We ran r²SCAN on a Zn atom (with a share of the trapped electrons; neighbours O at 1.99, 2.06 and 2.12 Å; nearest metal Zn at 2.38 Å; 4.31 Å from the defect) at interstitial H (charge -1; as a hydroxyl; nearest metals Ga at 2.4 Å, Zn at 2.6 Å, Zn at 2.7 Å, Zn at 3.1 Å and Ga at 3.2 Å) in amorphous Ga-Zn oxide (Ga:Zn = 2:1) (remark: not checked against measurements; a learned potential made the glass; metals trap two of the electrons; without the cell's charged background, about 0.2 eV higher per unit of positive charge; with the core hole its sign may differ) and found that its Zn 1s BE shift (initial state only) vs. mean Zn BE of the defect-free film is 0.30 eV and its ΔEB(Zn 1s, initial state) with respect to the same site in the defect-free cell is 0.07 eV.
When F replacing O adjacent to Ge replacing Y in cubic Y₂O₃ (defect charge 0, at the Y position coordinated by 6 oxygen atoms at 2.28 Å) is calculated with r²SCAN, the 4-atom average of the O net atomic charge (Bader) at 2.7 Å from the defect center is -1.42 e, the Bader atomic charge at a single Y site (distance to defect centre: 2.8 Å) is 2.23 e, the Bader atomic charge at a single Y site (distance to defect centre: 2.9 Å) is 2.21 e, the Bader atomic charge at a single Y site (distance to defect centre: 3.1 Å) is 2.21 e, the 2-atom average of the O net atomic charge (Bader) at 3.4 Å from the defect center is -1.44 e and the Bader atomic charge at a single O site (distance to defect centre: 3.5 Å) is -1.47 e.
We ran HSE06 on Be replacing Si in 3C-SiC (3C polytype, charge 0, spin 1, about C2v symmetry, nucleus: C with 1 Be at 1.79 Å and 3 Si at 1.86 to 1.87 Å, 3.16 Å from the atom with the most spin, mean of 2 alike) and found that its principal ¹³C hyperfine coupling constant of smallest magnitude is 4.38 MHz, its A(¹³C) principal value (second largest in magnitude) is 7.48 MHz, its principal ¹³C hyperfine coupling constant of largest magnitude is 21.5 MHz and its core polarisation term of the ¹³C isotropic HFCC is -7.48 MHz.
We ran r2SCAN+rVV10//rev-vdW-DF2 on the reaction Al(C2H5)3Cl* → Al(C2H5)2Cl* + C2H5* on Al/Cu-terminated η2-CuAl(001) (axes b < c < a) (remark: the same calculation in rev-vdW-DF2 missed its lab check) and found that its forward barrier Ea,fwd, referenced to the adsorbed reactant is 0.50 eV.
We ran HSE06 on r2SCAN geometries on an O atom (bonded to 4 In; 3.35 Å from the defect) at interstitial H (charge -1; as a hydroxyl; nearest metals Zn at 2.5 Å, In at 2.6 Å, In at 2.9 Å, In at 2.9 Å and In at 3.0 Å) in amorphous InZnO_x (In/Zn = 5/1) (remark: such values missed their lab check; a learned potential made the glass; it may ionize in a larger cell; metals trap two of the electrons, and in HSE06 such forms are almost never as stable as charge +1) and found that its ¹⁷O quadrupole coupling constant (C_Q) is -1.89 MHz.
When RhSi (P2₁3) (B20 structure, (001)[010] slip system sheared, remaining stresses relaxed) is calculated with PBEsol (remark: not checked against measurements), the engineering shear strain at peak shear stress is 15.8 %.
We ran r²SCAN on a Zn atom (bonded to 4 O at 1.90 to 2.32 Å) in a-InGaZnO (In:Ga:Zn = 1:3:6) (defect-free quenched configuration #8) (remark: such values missed their lab check; a learned potential made the glass; the sign means little, as η is near 1) and found that its ⁶⁷Zn quadrupole coupling C_Q (eQV_zz/h) is 31.2 MHz and its EFG asymmetry parameter η is 0.94.
When an In atom (bonded to 5 O at 2.03 to 2.13 Å) in amorphous In-Ga oxide (In:Ga = 2:1) (defect-free, quenched sample 5) is calculated with HSE06 on r2SCAN geometries (remark: such values missed their lab check, which had only other elements; a learned potential made the glass), the QCC C_Q for In-115 is 144 MHz.
When the reaction NH3(g) → NH2* + H* (dissociative adsorption; NH2 goes to the Sc atom and H to the N atom) at two bonded surface atoms (bare Sc and bare N) on clean (10-10)-oriented GaN surface (surface cell area 1.32 nm²) is calculated with transition-state theory on rev-vdW-DF2//r2SCAN+rVV10 (remark: r2SCAN+rVV10 missed its lab check on barriers), the log10 k_ads→TS (k in s⁻¹) at 700 °C is 9.9, the log10 k_ads→TS (k in s⁻¹) at 900 °C is 10.4 and the log10 k_ads→TS (k in s⁻¹) at 1100 °C is 10.9.
We ran rev-vdW-DF2 on the band of the twist of CH2 bonded to C and three Ru (mixed with the rock of CH3 bonded to C; one mode per cell) at the reacting site before the step Et* → CH2=CH2* + H* (earlier: Et is adsorbed alone) on clean (0001) surface of ruthenium (1.0 nm² supercell) (remark: such values missed their lab check in r2SCAN+rVV10) and found that its vibrational frequency in the harmonic approximation is 1310 1/cm.
When a Ga atom (with a share of the trapped electrons; neighbours O at 1.79, 1.99 and 2.15 Å; nearest metal In at 2.63 Å; 1.9 Å from the defect) at an O vacancy holding one H (charge -1; as H on metal; the missing O was bonded to 1 In and 2 Ga; nearest metals In at 1.7 Å, Ga at 1.9 Å, Ga at 1.9 Å, Ga at 3.2 Å and Ga at 3.6 Å) in a-InGaZnO (In:Ga:Zn = 1:4:1) is calculated with r²SCAN (remark: a learned potential made the glass; metals trap two of the electrons, and in HSE06 such forms are almost never as stable as charge +1), the gain ΔNs in sphere-integrated s-state occupation, referenced to the same atom in the defect-free system is 0.16.
When interstitial B in diamond cubic Si (Fd-3m) (charge -1, no free-carrier scattering, 1e20 defects/cm³) is calculated with HSE06 (partly with r2SCAN force constants) + T-matrix and Boltzmann transport (remark: the same calculation in r2SCAN missed its lab check on dopants that give free carriers; rough, as its electronic state depends on the k-points), the phonon thermal conductivity at 300 K with mean free paths limited to 20 nm by boundary scattering is 12.6 W m-1 K-1, the phonon thermal conductivity at 300 K with mean free paths limited to 100 nm by boundary scattering is 23.2 W m-1 K-1 and the phonon thermal conductivity at 300 K with mean free paths limited to 1000 nm by boundary scattering is 36.9 W m-1 K-1.
When an In atom (bonded to 5 O; 3.12 Å from the defect) at interstitial H (charge -1; as a hydroxyl; nearest metals Zn at 2.5 Å, Zn at 2.5 Å, In at 2.7 Å, In at 2.9 Å and Zn at 3.0 Å) in amorphous InZnO_x (In/Zn = 1/2) is calculated with LAK on r2SCAN geometries (remark: such values missed their lab check, which had only other elements; a learned potential made the glass; it may ionize in a larger cell; metals trap two of the electrons, and in HSE06 such forms are almost never as stable as charge +1; includes a lasting rearrangement of the glass), the QCC C_Q for In-115 is -113 MHz.
We ran G0W0@ωB97X-D3(BJ)//ωB97X-D3(BJ) on gaseous AlMe3(CO) (name: carbonyltrimethylaluminium) and found that its EB of occupied level 1 (numbered from the HOMO, degenerate levels grouped) is 9.8 eV.
When the surface reaction AlCl₃(ads) → AlCl₂(ads) + Cl(ads) on Al/Ni-terminated NiAl(110) initially covered with CO at 8.5 per nm² (0.94 nm² surface supercell) is calculated with harmonic transition-state theory on rev-vdW-DF2 (remark: this method missed its lab check on clean surfaces' barriers; the barrier may be too high, as the path starts above the reactants' lowest state; the saddle has no imaginary mode on a rigid slab; any barrier to entering the layer is left out; may be too fast, as any rise to the separated fragments isn't counted), the log10 of the unblocked reaction probability per gas-surface encounter at 300 °C (no blocking by the layer) is -4.0.
We ran r2SCAN with a full core hole on an O atom (neighbours Zn at 1.96 Å (which has 4 O), Zn at 2.04 Å (4 O), Zn at 2.05 Å (4 O), In at 2.14 Å (5 O); 2.43 Å from the defect) at an O vacancy (charge +2; the missing O was bonded to 1 In and 3 Zn; nearest metals Zn at 1.8 Å, Zn at 2.0 Å, Zn at 2.2 Å, In at 2.4 Å and Ga at 3.5 Å) in a-InGaZnO (In:Ga:Zn = 1:1:4) (convolved with a 1 eV broadening function, energies calibrated on the observed peak of ZnO) (remark: such values missed their lab check; a learned potential made the glass) and found that its O K-edge absorption onset at a cross section of 0.25 Mb is 531.87 eV, its centre of gravity of the oxygen K-edge X-ray absorption spectrum over 528–548 eV is 538.51 eV, its E_peak (O K-edge XAS, peak 1 of 2) is 535.0 eV and its position of the 2nd of 2 oxygen K-edge absorption peaks is 542.7 eV.